Crystal & Symmetry & System & Functional & Result \\
\hline
yttrium manganese germanide (Y3Mn2Ge7) & Cmmm & Si-on-Ge substitution (site 2 of 4), dopant: Si, 14.3% & HISS & DOS within ~0.4 eV of EF 0.361 states/eV per atom \\
CoNi5 & Cmmm & - & DFT-PBEsol & calculated band gap 0.0 eV \\